Calculated properties

At the r2SCAN on r2SCAN+rVV10 geometries level, a free-standing (-111) slab of monoclinic (P21/c) HfO2 with 6 cation layers (with 2 H2O taken up on each face, doped with 1 Si for Hf per 44 Å² cell, dopants in the middle layers) (remark: not checked against measurements) shows a solution energy (taking up α-cristobalite and giving off monoclinic HfO2) of 2.260 eV per Si.